DFT results

LiCa$_2$Ag$_3$ (space group P$\bar{3}$m1) by PET-OMat-S (machine-learned potential) (remark: doubtful: the cell and its end members may not have kept one structure) -> mixing energy relative to LiAg and CaAg in the Pm$\bar{3}$m structure 40.29 meV atom⁻¹
Li2CaAg3 (space group P-3m1) by WC (remark: doubtful: it includes the strain energy of another functional's geometry) -> mixing energy relative to LiAg and CaAg in the Pm$\bar{3}$m structure 26.9 meV atom⁻¹